Relaxed structures from a DFT study of the aqueous cleavage of the Si-N bond of SiF3-NHSiH3 (a cluster model of silicon nitride) by F⁻; 2 further explicit waters

They can include metastable forms and fragments. Learned potentials proposed many of the starting structures.

The reactants' complex (4 F, 8 H, 1 N, 2 O and 2 Si atoms, charge -1, singlet), relaxed in B3LYP-D4 in a continuum of water:
17
pbc="F F F"
F -1.008 -0.314 -2.887
Si -0.643 0.286 -1.457
F 0.236 1.592 -1.742
F -2.005 0.891 -0.875
N 0.086 -0.823 -0.47
Si 0.522 -2.491 -0.69
F 0.603 0.365 1.867
O -1.814 1.215 2.316
O 1.892 2.405 0.893
H 0.324 -0.421 0.48
H 1.987 -2.67 -0.532
H 0.115 -2.906 -2.052
H -0.159 -3.342 0.316
H -2.229 1.229 1.441
H -0.886 0.889 2.146
H 1.399 1.623 1.269
H 1.58 2.471 -0.021

The products' complex (4 F, 8 H, 1 N, 2 O and 2 Si atoms, charge -1, singlet), relaxed in B3LYP-D4 in a continuum of water:
17
pbc="F F F"
F 3.556 -1.23 -0.208
Si 1.913 -1.268 -0.194
F 1.972 -2.926 -0.524
F 1.926 0.387 0.244
N -0.843 1.297 0.823
Si -1.932 -0.01 1.188
F 1.181 -1.594 1.242
O 1.027 -0.998 -1.557
O -0.206 1.458 -1.901
H 0.155 1.105 0.952
H -3.311 0.518 1.045
H -1.71 -1.102 0.212
H -1.788 -0.576 2.557
H -0.984 1.348 -2.469
H 0.674 -0.088 -1.693
H -0.563 1.483 -0.971
H -1.065 2.196 1.254

An intermediate (4 F, 8 H, 1 N, 2 O and 2 Si atoms, charge -1, singlet), relaxed in B3LYP-D4 in a continuum of water:
17
pbc="F F F"
F 1.462 -0.847 -0.74
Si 1.104 0.73 -0.226
F 1.686 1.424 -1.655
F 2.645 0.854 0.495
N 0.519 -0.078 1.503
Si -1.165 -0.706 1.562
F 0.682 2.252 0.428
O -0.523 0.523 -0.838
O -1.161 -1.075 -2.898
H 1.183 -0.827 1.734
H -2.116 0.413 1.44
H -1.339 -1.763 0.552
H -1.325 -1.312 2.91
H -1.021 1.35 -0.858
H 0.658 0.627 2.236
H -0.887 -0.481 -2.148
H -0.4 -1.083 -3.496

An intermediate (4 F, 8 H, 1 N, 2 O and 2 Si atoms, charge -1, singlet), relaxed in B3LYP-D4 in a continuum of water:
17
pbc="F F F"
F -0.099 -0.323 -1.313
Si 0.96 -0.512 0.035
F 1.745 -1.709 -0.787
F 1.996 -0.757 1.366
N 1.457 1.131 -0.133
Si 0.923 2.278 -1.308
F -0.375 -1.902 3.248
O -0.332 -1.043 0.98
O -2.89 -1.076 0.058
H -2.961 -1.063 -0.909
H 1.653 3.546 -1.039
H 1.22 1.877 -2.708
H -0.532 2.572 -1.231
H 2.148 1.463 0.537
H -1.233 -1.054 0.571
H -3.35 -1.888 0.325
H -0.33 -1.54 2.309

An intermediate (4 F, 8 H, 1 N, 2 O and 2 Si atoms, charge -1, singlet), relaxed in B3LYP-D4 in a continuum of water:
17
pbc="F F F"
F -2.058 0.317 -0.483
Si -1.252 -0.41 0.761
F -2.212 -0.689 2.061
F -0.907 1.153 1.399
N 0.413 -0.804 0.682
Si 1.133 -2.25 0.057
F -1.675 -1.932 0.125
O 0.708 2.859 -0.019
O -0.305 1.692 -2.374
H 0.121 2.139 -1.609
H 0.752 -3.469 0.815
H 0.808 -2.49 -1.373
H 2.605 -2.079 0.172
H 0.177 2.279 0.566
H 1.629 2.617 0.164
H 1.065 -0.094 1.011
H -1.002 1.16 -1.956

An intermediate (4 F, 8 H, 1 N, 2 O and 2 Si atoms, charge -1, singlet), relaxed in B3LYP-D4 in a continuum of water:
17
pbc="F F F"
F 2 -2.164 0.441
Si 0.574 -1.237 0.408
F 0.095 -2.064 -0.996
F -0.219 -2.317 1.433
N -0.792 -0.061 0.213
Si -1.2 1.106 1.42
F 1.188 -0.303 1.693
O 1.709 -0.064 -0.789
O -0.133 1.366 -2.075
H -0.555 0.913 -1.288
H -1.363 0.577 2.804
H -2.506 1.715 1.04
H -0.197 2.2 1.474
H -1.615 -0.516 -0.188
H 1.185 0.47 -1.446
H -0.537 0.954 -2.854
H 2.365 -0.575 -1.29

An intermediate (4 F, 8 H, 1 N, 2 O and 2 Si atoms, charge -1, singlet), relaxed in B3LYP-D4 in a continuum of water:
17
pbc="F F F"
F 0.071 0.835 3.48
Si 0.51 0.721 1.873
F 1.5 2.015 2.004
F 1.22 -0.732 2.138
N 1.225 0.544 0.007
Si 0.94 -1.019 -0.855
F -1.275 0.91 -1.152
O -1.01 0.869 1.321
O -2.871 -0.887 -2.089
H 0.805 1.298 -0.551
H 2.126 -1.852 -0.555
H -0.276 -1.662 -0.33
H 0.861 -0.77 -2.307
H 2.232 0.743 0.04
H -1.168 0.892 0.314
H -2.645 -1.703 -1.62
H -2.245 -0.2 -1.717
